HSE gives a S dopant on an O site in monoclinic HfO2 (P2_1/c) (charge +1, spin 1/2, on the O site with 3 Hf at a mean 2.08 Å, about C1 symmetry, nucleus: S with 2 O at 2.35 to 2.58 Å and 4 Hf at 2.43 to 2.89 Å, part of the defect and with the most spin) (remark: this charge is never the stable one) an e²Qq/h of ³³S of -32.5 MHz, an EFG asymmetry (Vxx − Vyy)/Vzz of 0.16, a ∫(ρ↑ − ρ↓) dV over the atom's Voronoi cell of 0.548 electrons, a s-projected spin magnetization within the atom's PAW sphere of 0.014 electrons, an integrated p spin density inside the atomic PAW sphere of 0.363 electrons and an integrated d spin density inside the atomic PAW sphere of 0.005 electrons.